Simulation summary

When Ga3AsN2 in I-4m2 is calculated with PBE (remark: doubtful: it includes the strain energy of another functional's geometry), the heat of formation is -0.10 eV per atom.
When LaAuAl3 in I4mm is calculated with PBEsol, the heat of formation is -0.67 eV per atom.
When rock-salt ZrN in Fm-3m is calculated with PW91 (remark: doubtful: it includes the strain energy of another functional's geometry), the heat of formation is -1.81 eV per atom. Measurements on ZrN (Fm-3m) find a formation enthalpy of -365.3 kJ/mol, or -1.893 eV/atom (fcc metal lattice, 298 K).
When an isolated sheet of ordered Sb2Se2.5S0.5 is calculated with PBE, the heat of formation is -0.25 eV per atom.
We ran PBEsol on LaYH6O6 in P-6 and found that its heat of formation is -2.03 eV per atom.
When YIn2N3 in P-3m1 is calculated with PBE, the heat of formation is -0.37 eV per atom.
We ran r2SCAN on Na2AuSb in Cmcm (remark: doubtful: it includes the strain energy of another functional's geometry) and found that its heat of formation is -0.55 eV per atom.
We ran rev-vdW-DF2 on Mn2PAsS6 in Cm and found that its heat of formation is -0.40 eV per atom.
When Mo3S4Se2 in Cm is calculated with LDA (remark: doubtful: it includes the strain energy of another functional's geometry), the heat of formation is -0.97 eV per atom.
We ran r2SCAN on epsilon-FeSi in P2_13 (remark: doubtful: it includes the strain energy of another functional's geometry) and found that its heat of formation is -0.28 eV per atom. As measured, it has a formation enthalpy of -80.3 kJ/mol (298 K).
We ran revPBE on ordered BaNCSI0.5Cl0.5 in Pm (remark: doubtful: it includes the strain energy of another functional's geometry) and found that its heat of formation is -0.94 eV per atom.
When ZrMoCN in P3m1 is calculated with LDA, the heat of formation is -0.93 eV per atom.
We ran PBEsol on Na8Se3S in Pm-3m and found that its heat of formation is -1.04 eV per atom.
When TiW2MoSe4Te3S in Pm is calculated with SCAN (remark: doubtful: it includes the strain energy of another functional's geometry), the heat of formation is -0.50 eV per atom.
We ran revPBE+D3(BJ) on LiAg2Cd in Fm-3m (remark: doubtful: it includes the strain energy of another functional's geometry) and found that its heat of formation is -0.16 eV per atom.
When a sheet of 1T-TiTe2 in P-3m1 (1 layer) is calculated with rev-vdW-DF2, the heat of formation is -0.62 eV per atom.